Calculations on Mg2ZnO3 (P-6m2) with DFT-LDA yield a conduction-band effective mass of 0.29 m₀.
Calculations on In₃Al₂As₅ (No. 8) with DFT (PBEsol) yield a formation energy from the elements of -0.3 eV per atom.
With WC, we obtain for As (Pm-3m) a mean Fermi speed of 16.39 10⁵ m/s.
Calculations on γ-TiH (P42/mmc) (-1.5% biaxial strain in the (001) plane) with PW91 yield a volume of 10 Å^3/atom.
With DFT (PBE), we obtain for ZrTaSi4 (F222) (+2% uniaxial strain along [001]) a volume of 16 Å^3/atom.
With GFN1-xTB (tight binding), we obtain for Mo2Si5C7 (R3m) (at 4 GPa) a density of states within about 0.4 eV of the Fermi energy of 0.391 states/eV per atom.
With DFT (PBE), we obtain for TiRuO₃ (No. 9) a formation energy from the elements of -2.0 eV per atom.
With MACE-MPA-0 (machine-learned potential), we obtain for MnFeB₈ (No. 10) an incompressibility of 241 GPa.
With hybrid DFT (HSE06), we obtain for Al₄As₃P (No. 215) a calculated VBM–CBM gap of 2.1 eV.
With PBE+D3, we obtain for CuPb4Se4S4 (R3m) (+1.2% biaxial strain in the (0001) plane) a density of states within about 0.4 eV of the Fermi energy of 0.483 states/eV per atom.
With revPBE, we obtain for MgZn₂S₂Se (No. 156) an incompressibility of 56 GPa.
Calculations on CdZn2O3 (P3m1) with MACE-MPA-0 (machine-learned potential) yield a formation energy from the elements of -1.4 eV per atom.